CuAu4Al (space group Cmmm) / r²SCAN / average atomic basin volume of copper from Bader analysis: 11.8 Å^3 / average atomic basin volume of gold from Bader analysis: 21.3 Å^3 / average atomic basin volume of aluminum from Bader analysis: 6.0 Å^3
CdGaBO4 (space group I-4) / r²SCAN / electron effective mass m_n* (density of states): 0.36 m_0 / electron effective density of states (Nc) at 300 K: 5.4e+18 cm⁻³ / hole effective mass m_p*: 2.7 m_0 / hole density-of-states effective mass: 12 m_0 / effective density of states in the valence band at 300 K: 1.1e+21 cm⁻³ / energy spacing of the two uppermost valence bands: 0.19 eV